First-principles data

the reaction SiH2N(C(CH3)(NCH3))(CH3)* → SiHN(C(CH3)(NCH3))(CH3)* + H* on Ru(10-15) was studied in harmonic transition-state theory on rev-vdW-DF2 (remark: this method missed its lab check on barriers), where its log10 kf(200 °C) in s⁻¹ equals 12.3, its log10 kf(300 °C) in s⁻¹ equals 12.5, its log10 kf(400 °C) in s⁻¹ equals 12.7 and its log10 kb (s⁻¹ per site, unit coverages) at 300 °C equals 7.0.
Within harmonic transition-state theory on rev-vdW-DF2, Mo(CH₃)(ads) → Mo(ads) + CH₃(ads) on Mo(321) (remark: this method missed its lab check on barriers; no saddle, as the path falls straight to the products) is found to have a log10 kf(200 °C) in s⁻¹ of 12.1, a log10 kf(300 °C) in s⁻¹ of 12.2, a log10 kf(400 °C) in s⁻¹ of 12.3 and a log10 kb (s⁻¹ per site, unit coverages) at 300 °C of 10.4.